Computed values

Q: What does PBE give for rhombohedral Ti₄CrC₅ (#166) (-1.5% equibiaxial strain in (0001), other strain components zero)?
A: The magnetization M is 0.02 μB/atom.

Task: estimate the LAK result for cubic BaSrCrBiO₆ (#216).
Answer: magnetization M 0.11 μB/atom

Task: estimate the PBE result for rhombohedral MnVN₂ (#166) (-3% uniaxial deformation along [112̄0]).
Answer: magnetization M 0.81 μB/atom

Q: What does LAK give for hexagonal Mn₂P (#189) (FM spin arrangement)?
A: The magnetization M is 1.74 μB/atom.

Q: What does PBE give for LuNi2In4 (Pnma)?
A: The magnetization M is 0.00 μB/atom.

Q: What does LDA give for Mn2AsBr (P3m1) (remark: doubtful: it relaxed to a cell whose proportions differ from the given one's by over 8%)?
A: The magnetization M is 0.10 μB/atom.

Task: estimate the PBE result for Mn2Ir2SnSi (Pmn21) (+2% biaxial strain in the (001) plane).
Answer: magnetization M 1.27 μB/atom

Q: What does SCAN give for cubic MgMn₄O₈ (#216)?
A: The magnetization M is 0.77 μB/atom.

Q: What does rev-vdW-DF2 give for V2S3Te (P3m1)?
A: The magnetization M is 0.25 μB/atom.

Task: estimate the PBE result for trigonal Fe₂PCl (#156) (lattice parameters set to Co₂PCl values).
Answer: magnetization M 1.01 μB/atom

Task: estimate the PBE+U result for orthorhombic Li₄Gd₇Zn₄Si₁₀ (#65).
Answer: magnetization M 2.00 μB/atom

Task: estimate the PBEsol result for cubic ScNiBi (#216) (lattice parameters set to ScNiSb values).
Answer: magnetization M 0.00 μB/atom